Relaxed structures from a DFT study of Y on Al's site at the threading edge (a-type) dislocation in AlN (P63mc)

They can include metastable forms and reference structures, such as a clean host or a free molecule. Learned potentials proposed many of the starting structures, and made any amorphous part.

The defect in the dipole's cell (Al339N340Y), relaxed in r2SCAN:
680
Lattice="26.4386 0 -0.0002 1.6211 26.9622 -0.0001 0 0 9.9566" pbc="T T T"
Al 18.074 19.352 0.008
Al 19.923 22.066 0.036
N 8.989 9.063 1.822
N 22.21 16.197 1.845
N 20.899 19.038 1.798
N 23.556 18.988 1.823
N 24.253 21.915 1.83
N 18.901 0.194 1.901
N 22.172 0.155 1.899
N 25.486 0.272 1.897
N 2.365 0.428 1.896
N 15.574 0.384 1.899
N 5.683 0.597 1.898
N 12.259 0.575 1.9
N 8.972 0.67 1.9
N 20.556 2.824 1.895
N 23.792 2.831 1.896
N 0.632 2.939 1.896
N 17.31 2.907 1.898
N 3.946 3.104 1.898
N 14.005 3.089 1.899
N 7.305 3.309 1.901
N 10.653 3.305 1.902
N 19 5.522 1.893
N 22.179 5.48 1.891
N 25.368 5.519 1.893
N 2.157 5.645 1.897
N 15.794 5.645 1.899
N 5.452 5.861 1.906
N 12.509 5.867 1.906
N 8.986 6.251 1.933
N 20.658 8.188 1.884
N 23.723 8.179 1.883
N 17.616 8.291 1.885
N 26.778 8.269 1.883
N 3.341 8.459 1.88
N 14.631 8.478 1.882
N 6.217 8.747 1.857
N 11.762 8.76 1.858
N 22.197 10.877 1.874
N 25.185 10.928 1.874
N 19.216 10.958 1.877
N 1.693 11.114 1.876
N 16.28 11.154 1.881
N 4.597 11.367 1.872
N 13.379 11.389 1.874
N 7.491 11.62 1.858
N 10.485 11.626 1.859
N 20.725 13.605 1.866
N 23.682 13.576 1.863
N 17.817 13.83 1.879
N 26.602 13.768 1.871
N 3.068 14.019 1.875
N 14.908 14.055 1.879
N 5.994 14.234 1.871
N 11.981 14.249 1.873
N 8.988 14.312 1.87
N 25.095 16.397 1.861
N 19.334 16.482 1.879
N 1.54 16.677 1.873
N 16.434 16.728 1.882
N 4.481 16.876 1.875
N 13.49 16.902 1.88
N 7.477 16.982 1.876
N 10.494 16.99 1.877
N 26.363 19.328 1.87
N 18.05 19.384 1.888
N 2.88 19.509 1.876
N 5.912 19.63 1.88
N 15.077 19.551 1.885
N 8.978 19.679 1.882
N 12.044 19.652 1.884
N 20.08 21.955 1.852
N 16.898 22.131 1.897
N 27.42 22.053 1.894
N 4.19 22.214 1.889
N 7.378 22.312 1.889
N 10.549 22.333 1.89
N 13.717 22.272 1.893
N 22.148 24.395 1.909
N 25.548 24.58 1.9
N 2.421 24.729 1.894
N 18.746 24.655 1.899
N 15.449 24.834 1.898
N 5.707 24.884 1.894
N 8.96 24.972 1.895
N 12.195 24.956 1.896
Y 22.237 20.863 2.262
Al 22.218 17.932 2.45
Al 25.856 21.079 2.45
Al 18.922 2.011 2.474
Al 22.172 1.968 2.474
Al 25.454 2.064 2.476
Al 2.32 2.219 2.476
Al 15.622 2.184 2.476
Al 5.653 2.399 2.477
Al 12.296 2.382 2.477
Al 8.977 2.484 2.476
Al 20.58 4.625 2.477
Al 23.78 4.631 2.477
Al 0.57 4.729 2.478
Al 17.372 4.709 2.478
Al 3.842 4.89 2.481
Al 14.111 4.882 2.481
Al 7.2 5.098 2.501
Al 10.757 5.099 2.499
Al 19.104 7.32 2.481
Al 22.188 7.276 2.479
Al 25.279 7.314 2.48
Al 1.911 7.435 2.483
Al 16.052 7.441 2.484
Al 4.909 7.626 2.485
Al 13.066 7.634 2.486
Al 7.736 7.932 2.492
Al 10.246 7.938 2.493
Al 20.685 9.979 2.479
Al 23.706 9.969 2.478
Al 17.691 10.087 2.481
Al 26.712 10.063 2.479
Al 3.228 10.255 2.478
Al 14.749 10.279 2.48
Al 6.128 10.522 2.475
Al 11.852 10.535 2.475
Al 8.989 10.762 2.473
Al 19.216 12.742 2.479
Al 22.198 12.655 2.475
Al 25.19 12.709 2.475
Al 1.686 12.908 2.475
Al 16.296 12.953 2.479
Al 4.594 13.155 2.475
Al 13.386 13.178 2.478
Al 7.508 13.37 2.478
Al 10.47 13.376 2.479
Al 23.701 15.338 2.469
Al 20.709 15.369 2.475
Al 17.818 15.623 2.482
Al 26.61 15.556 2.472
Al 3.067 15.813 2.474
Al 14.911 15.848 2.48
Al 6.004 16.008 2.477
Al 11.97 16.022 2.48
Al 8.986 16.081 2.479
Al 25.031 18.182 2.455
Al 19.417 18.276 2.482
Al 1.455 18.473 2.471
Al 16.513 18.522 2.482
Al 4.426 18.66 2.475
Al 13.532 18.686 2.48
Al 7.455 18.762 2.476
Al 10.503 18.771 2.478
Al 18.446 21.147 2.455
Al 2.632 21.282 2.467
Al 15.261 21.331 2.474
Al 5.809 21.411 2.472
Al 12.113 21.436 2.475
Al 8.966 21.463 2.474
Al 23.954 23.645 2.458
Al 20.36 23.714 2.456
Al 27.251 23.833 2.466
Al 17.045 23.92 2.472
Al 4.101 23.997 2.471
Al 7.35 24.101 2.473
Al 10.57 24.124 2.474
Al 13.789 24.062 2.475
Al 22.155 26.255 2.469
Al 25.482 26.363 2.476
Al 2.362 26.515 2.473
Al 18.816 26.451 2.473
Al 15.498 26.633 2.474
Al 5.676 26.676 2.473
Al 8.959 26.771 2.474
Al 12.216 26.757 2.474
N 7.705 7.842 4.344
N 10.278 7.845 4.345
N 8.991 10.732 4.33
N 23.708 15.312 4.343
N 22.205 17.887 4.318
N 25.035 18.151 4.333
N 18.919 2.031 4.386
N 22.173 1.986 4.386
N 25.451 2.082 4.385
N 2.321 2.246 4.386
N 15.621 2.207 4.387
N 5.658 2.426 4.391
N 12.293 2.406 4.392
N 8.978 2.506 4.392
N 20.582 4.636 4.381
N 23.78 4.643 4.381
N 0.565 4.745 4.382
N 17.375 4.723 4.383
N 3.838 4.911 4.387
N 14.116 4.899 4.388
N 7.218 5.131 4.395
N 10.744 5.129 4.395
N 19.109 7.316 4.373
N 22.188 7.276 4.373
N 25.275 7.314 4.372
N 1.897 7.427 4.37
N 16.067 7.43 4.372
N 4.879 7.601 4.364
N 13.098 7.607 4.365
N 20.682 9.969 4.367
N 23.707 9.96 4.366
N 26.718 10.048 4.366
N 17.685 10.072 4.369
N 3.235 10.235 4.366
N 14.746 10.259 4.369
N 6.133 10.493 4.355
N 11.85 10.506 4.356
N 22.196 12.64 4.359
N 19.203 12.725 4.364
N 25.201 12.69 4.359
N 1.702 12.887 4.363
N 16.287 12.937 4.37
N 4.61 13.132 4.362
N 13.375 13.156 4.366
N 7.518 13.35 4.353
N 10.464 13.356 4.354
N 20.696 15.348 4.351
N 26.622 15.535 4.357
N 17.823 15.622 4.372
N 3.08 15.792 4.364
N 14.907 15.832 4.371
N 6.013 15.993 4.363
N 11.966 16.009 4.366
N 8.989 16.07 4.363
N 19.465 18.309 4.378
N 1.453 18.453 4.362
N 16.532 18.513 4.376
N 4.425 18.652 4.369
N 13.539 18.679 4.375
N 7.457 18.759 4.37
N 10.506 18.767 4.372
N 25.799 21.068 4.398
N 18.463 21.164 4.379
N 2.611 21.289 4.383
N 15.275 21.336 4.384
N 5.803 21.42 4.379
N 12.119 21.442 4.381
N 8.967 21.471 4.379
N 23.856 23.625 4.394
N 20.388 23.721 4.378
N 17.054 23.94 4.39
N 27.231 23.853 4.384
N 4.096 24.019 4.383
N 7.352 24.119 4.383
N 10.573 24.139 4.384
N 13.794 24.078 4.386
N 22.147 26.279 4.39
N 25.466 26.366 4.392
N 2.359 26.541 4.386
N 18.817 26.473 4.386
N 5.679 26.703 4.386
N 15.497 26.657 4.389
N 8.962 26.793 4.387
N 12.217 26.777 4.388
N 22.479 20.625 4.585
Al 5.438 5.87 4.941
Al 12.522 5.875 4.94
Al 8.984 6.309 4.862
Al 8.99 9.005 4.943
Al 18.898 0.228 4.962
Al 22.175 0.181 4.962
Al 25.481 0.286 4.964
Al 15.569 0.414 4.965
Al 2.365 0.455 4.963
Al 5.683 0.621 4.962
Al 12.255 0.599 4.963
Al 8.97 0.689 4.962
Al 20.559 2.844 4.963
Al 17.309 2.933 4.962
Al 23.795 2.853 4.962
Al 0.63 2.96 4.962
Al 3.944 3.129 4.96
Al 14.005 3.114 4.96
Al 7.304 3.335 4.955
Al 10.652 3.331 4.954
Al 19.005 5.533 4.962
Al 22.181 5.491 4.963
Al 25.365 5.532 4.961
Al 2.147 5.657 4.958
Al 15.804 5.656 4.957
Al 20.659 8.187 4.966
Al 23.723 8.18 4.965
Al 17.62 8.285 4.967
Al 26.776 8.266 4.965
Al 3.334 8.445 4.965
Al 14.639 8.463 4.966
Al 6.221 8.712 4.957
Al 11.758 8.723 4.957
Al 19.21 10.948 4.968
Al 22.197 10.87 4.967
Al 25.192 10.918 4.966
Al 1.703 11.098 4.965
Al 16.274 11.138 4.967
Al 4.609 11.345 4.963
Al 13.368 11.366 4.966
Al 7.503 11.591 4.962
Al 10.474 11.597 4.963
Al 20.719 13.593 4.968
Al 23.689 13.564 4.965
Al 17.812 13.82 4.968
Al 26.614 13.753 4.963
Al 3.083 13.998 4.963
Al 14.896 14.034 4.968
Al 6.007 14.214 4.965
Al 11.969 14.228 4.967
Al 8.988 14.296 4.965
Al 22.214 16.187 4.952
Al 25.093 16.385 4.957
Al 19.361 16.491 4.966
Al 1.545 16.657 4.963
Al 16.436 16.71 4.973
Al 4.486 16.86 4.967
Al 13.486 16.885 4.971
Al 7.478 16.972 4.967
Al 10.492 16.979 4.969
Al 23.523 18.98 4.952
Al 21.038 19.105 5.039
Al 26.326 19.295 4.962
Al 18.09 19.369 4.98
Al 2.861 19.498 4.968
Al 15.093 19.538 4.976
Al 5.905 19.626 4.968
Al 12.048 19.646 4.971
Al 8.977 19.677 4.969
Al 24.016 21.803 5.004
Al 16.895 22.146 4.976
Al 27.37 22.057 4.96
Al 4.174 22.224 4.965
Al 7.373 22.322 4.966
Al 10.549 22.341 4.967
Al 13.719 22.279 4.969
Al 22.149 24.452 4.962
Al 25.515 24.553 4.965
Al 2.411 24.746 4.964
Al 18.739 24.689 4.975
Al 5.705 24.904 4.964
Al 15.445 24.857 4.968
Al 8.959 24.989 4.965
Al 12.193 24.972 4.966
Al 19.982 22.048 5.095
N 6.217 8.746 6.835
N 11.762 8.76 6.836
N 8.989 9.063 6.8
N 4.597 11.367 6.85
N 7.491 11.62 6.836
N 10.485 11.626 6.837
N 20.727 13.61 6.845
N 23.683 13.575 6.84
N 26.602 13.766 6.849
N 5.994 14.234 6.849
N 8.988 14.312 6.848
N 22.217 16.194 6.809
N 25.096 16.392 6.836
N 23.588 18.982 6.82
N 26.368 19.315 6.842
N 18.899 0.203 6.879
N 22.168 0.154 6.878
N 25.476 0.256 6.876
N 2.362 0.425 6.875
N 15.572 0.388 6.877
N 5.682 0.597 6.876
N 12.259 0.576 6.878
N 8.972 0.67 6.879
N 20.557 2.825 6.873
N 23.792 2.83 6.873
N 0.629 2.934 6.874
N 17.309 2.91 6.876
N 3.945 3.102 6.876
N 14.004 3.09 6.877
N 7.304 3.308 6.879
N 10.653 3.305 6.88
N 19 5.523 6.871
N 22.18 5.48 6.869
N 25.368 5.518 6.871
N 2.156 5.643 6.875
N 15.793 5.646 6.877
N 5.451 5.86 6.884
N 12.509 5.868 6.885
N 8.986 6.251 6.911
N 20.658 8.189 6.862
N 23.723 8.179 6.861
N 17.616 8.292 6.863
N 26.778 8.269 6.861
N 3.34 8.457 6.858
N 14.632 8.48 6.86
N 22.197 10.877 6.852
N 25.185 10.927 6.852
N 19.217 10.961 6.856
N 1.693 11.113 6.855
N 16.283 11.159 6.859
N 13.38 11.39 6.852
N 17.824 13.843 6.858
N 3.068 14.018 6.853
N 14.91 14.057 6.857
N 11.982 14.249 6.851
N 19.362 16.518 6.852
N 1.541 16.675 6.852
N 16.442 16.733 6.861
N 4.481 16.876 6.853
N 13.494 16.902 6.858
N 7.477 16.982 6.854
N 10.496 16.99 6.856
N 21 19.186 6.899
N 18.065 19.395 6.857
N 2.881 19.51 6.854
N 5.912 19.63 6.858
N 15.084 19.55 6.864
N 8.979 19.679 6.86
N 12.047 19.652 6.862
N 24.064 21.797 6.914
N 20.034 21.981 6.889
N 27.393 22.048 6.863
N 16.887 22.133 6.874
N 4.183 22.213 6.866
N 7.376 22.312 6.867
N 10.549 22.333 6.868
N 13.714 22.272 6.87
N 22.131 24.423 6.885
N 25.508 24.527 6.877
N 2.411 24.721 6.873
N 18.746 24.667 6.881
N 15.448 24.836 6.877
N 5.705 24.882 6.872
N 8.959 24.972 6.873
N 12.194 24.956 6.875
Al 23.703 15.333 7.447
Al 26.612 15.551 7.45
Al 22.232 17.91 7.425
Al 25.062 18.16 7.447
Al 19.461 18.327 7.44
Al 22.634 20.506 7.412
Al 25.856 21.051 7.426
Al 18.443 21.159 7.437
Al 2.624 21.281 7.442
Al 5.806 21.411 7.449
Al 23.864 23.61 7.446
Al 20.374 23.699 7.445
Al 27.235 23.824 7.446
Al 17.05 23.922 7.446
Al 4.097 23.996 7.449
Al 22.149 26.262 7.449
Al 25.466 26.336 7.447
Al 18.815 26.455 7.449
Al 18.921 2.015 7.453
Al 22.174 1.967 7.452
Al 25.449 2.055 7.453
Al 2.318 2.216 7.454
Al 15.621 2.186 7.454
Al 5.653 2.398 7.455
Al 12.296 2.382 7.455
Al 8.976 2.484 7.455
Al 20.581 4.625 7.455
Al 23.78 4.629 7.455
Al 0.568 4.726 7.456
Al 17.372 4.711 7.456
Al 3.841 4.889 7.459
Al 14.11 4.883 7.459
Al 7.2 5.098 7.479
Al 10.756 5.1 7.478
Al 19.104 7.32 7.459
Al 22.188 7.276 7.458
Al 25.279 7.314 7.458
Al 1.91 7.434 7.461
Al 16.052 7.442 7.462
Al 4.909 7.625 7.464
Al 13.066 7.635 7.464
Al 7.736 7.932 7.47
Al 10.247 7.939 7.471
Al 20.685 9.979 7.457
Al 23.706 9.969 7.456
Al 17.692 10.089 7.459
Al 26.712 10.062 7.457
Al 3.228 10.255 7.456
Al 14.751 10.282 7.458
Al 6.128 10.522 7.453
Al 11.853 10.536 7.454
Al 8.99 10.762 7.452
Al 19.218 12.746 7.457
Al 22.199 12.655 7.453
Al 25.19 12.707 7.453
Al 1.686 12.907 7.453
Al 16.302 12.96 7.456
Al 4.594 13.155 7.453
Al 13.388 13.179 7.456
Al 7.508 13.37 7.456
Al 10.471 13.377 7.457
Al 20.715 15.375 7.451
Al 17.836 15.643 7.453
Al 3.069 15.811 7.453
Al 14.918 15.85 7.458
Al 6.004 16.008 7.456
Al 11.973 16.023 7.458
Al 8.987 16.081 7.457
Al 1.464 18.47 7.451
Al 16.528 18.527 7.459
Al 4.428 18.661 7.453
Al 13.537 18.686 7.457
Al 7.456 18.763 7.454
Al 10.504 18.771 7.456
Al 15.258 21.333 7.45
Al 12.112 21.436 7.453
Al 8.966 21.463 7.452
Al 7.349 24.1 7.451
Al 10.569 24.123 7.452
Al 13.789 24.062 7.452
Al 2.357 26.509 7.451
Al 15.498 26.634 7.452
Al 5.675 26.675 7.451
Al 8.959 26.771 7.452
Al 12.216 26.757 7.452
N 25.275 7.314 9.35
N 1.897 7.427 9.348
N 16.066 7.429 9.35
N 4.879 7.601 9.342
N 13.098 7.607 9.343
N 7.705 7.841 9.323
N 10.278 7.845 9.323
N 20.682 9.968 9.345
N 23.707 9.959 9.344
N 26.719 10.047 9.344
N 17.685 10.07 9.347
N 3.235 10.235 9.344
N 14.745 10.258 9.347
N 6.133 10.493 9.333
N 11.849 10.505 9.335
N 8.991 10.731 9.309
N 22.196 12.638 9.337
N 19.201 12.722 9.341
N 25.203 12.688 9.337
N 1.703 12.886 9.342
N 16.283 12.932 9.346
N 4.61 13.132 9.341
N 13.373 13.155 9.344
N 7.517 13.349 9.331
N 10.463 13.356 9.332
N 20.695 15.342 9.33
N 23.711 15.306 9.323
N 26.624 15.532 9.335
N 17.81 15.607 9.343
N 3.082 15.791 9.342
N 14.902 15.829 9.348
N 6.014 15.993 9.341
N 11.964 16.008 9.344
N 8.988 16.069 9.341
N 22.228 17.852 9.274
N 25.049 18.145 9.316
N 19.406 18.259 9.317
N 1.459 18.452 9.342
N 4.428 18.652 9.347
N 7.457 18.759 9.348
N 10.504 18.767 9.35
N 25.86 21.063 9.342
N 18.919 2.033 9.366
N 22.174 1.987 9.364
N 25.452 2.085 9.362
N 2.321 2.247 9.364
N 15.62 2.21 9.365
N 5.658 2.426 9.369
N 12.293 2.406 9.37
N 8.977 2.507 9.37
N 20.582 4.636 9.359
N 23.78 4.644 9.359
N 0.566 4.746 9.36
N 17.375 4.723 9.362
N 3.838 4.912 9.365
N 14.115 4.9 9.366
N 7.218 5.131 9.373
N 10.744 5.129 9.373
N 19.109 7.316 9.351
N 22.188 7.276 9.351
N 16.519 18.51 9.354
N 13.534 18.678 9.352
N 22.63 20.617 9.394
N 18.424 21.147 9.365
N 2.622 21.29 9.357
N 15.263 21.336 9.363
N 5.806 21.421 9.357
N 12.116 21.442 9.359
N 8.967 21.471 9.357
N 20.379 23.748 9.37
N 23.87 23.657 9.361
N 17.053 23.939 9.369
N 27.235 23.854 9.363
N 4.098 24.02 9.361
N 7.352 24.12 9.361
N 10.572 24.139 9.362
N 13.793 24.078 9.364
N 22.147 26.283 9.373
N 25.471 26.373 9.362
N 2.361 26.543 9.363
N 18.814 26.483 9.366
N 5.679 26.704 9.364
N 15.497 26.658 9.367
N 8.962 26.793 9.365
N 12.216 26.778 9.366
Al 8.984 6.309 9.84
Al 18.899 0.23 9.94
Al 22.179 0.182 9.938
Al 25.483 0.291 9.94
Al 15.567 0.418 9.943
Al 2.366 0.456 9.941
Al 5.684 0.621 9.94
Al 12.255 0.599 9.941
Al 8.97 0.69 9.94
Al 20.559 2.845 9.941
Al 17.309 2.933 9.94
Al 23.796 2.853 9.94
Al 0.631 2.962 9.94
Al 3.945 3.13 9.939
Al 14.004 3.115 9.939
Al 7.304 3.335 9.933
Al 10.652 3.331 9.933
Al 19.005 5.533 9.94
Al 22.181 5.491 9.941
Al 25.366 5.532 9.939
Al 2.147 5.657 9.936
Al 15.803 5.656 9.936
Al 5.438 5.87 9.919
Al 12.522 5.875 9.919
Al 20.659 8.186 9.944
Al 23.723 8.179 9.943
Al 17.619 8.284 9.945
Al 26.776 8.265 9.943
Al 3.334 8.445 9.944
Al 14.638 8.463 9.944
Al 6.221 8.713 9.935
Al 11.758 8.723 9.936
Al 8.99 9.005 9.922
Al 19.209 10.945 9.947
Al 22.197 10.868 9.946
Al 25.192 10.917 9.945
Al 1.703 11.098 9.943
Al 16.272 11.136 9.945
Al 4.609 11.344 9.942
Al 13.368 11.365 9.944
Al 7.503 11.591 9.94
Al 10.474 11.597 9.941
Al 20.718 13.587 9.947
Al 23.691 13.559 9.945
Al 17.806 13.811 9.945
Al 26.615 13.751 9.942
Al 3.083 13.997 9.942
Al 14.894 14.032 9.946
Al 6.007 14.214 9.943
Al 11.968 14.228 9.945
Al 8.988 14.296 9.943
Al 22.217 16.168 9.946
Al 25.096 16.381 9.942
Al 19.34 16.461 9.947
Al 1.547 16.656 9.942
Al 16.43 16.705 9.949
Al 4.487 16.86 9.945
Al 13.483 16.884 9.949
Al 7.478 16.972 9.945
Al 10.491 16.979 9.947
Al 20.975 18.965 9.937
Al 23.528 18.963 9.941
Al 26.336 19.296 9.946
Al 2.866 19.499 9.947
Al 5.906 19.627 9.947
Al 12.045 19.646 9.949
Al 8.976 19.677 9.947
Al 24.138 21.829 9.902
Al 27.393 22.059 9.945
Al 4.18 22.225 9.944
Al 7.374 22.323 9.944
Al 10.548 22.342 9.946
Al 13.714 22.28 9.948
Al 22.16 24.453 9.938
Al 25.523 24.569 9.94
Al 2.415 24.75 9.942
Al 18.733 24.703 9.945
Al 5.706 24.905 9.943
Al 15.444 24.858 9.945
Al 8.959 24.989 9.943
Al 12.192 24.973 9.944
Al 15.084 19.536 9.953
Al 16.876 22.145 9.954
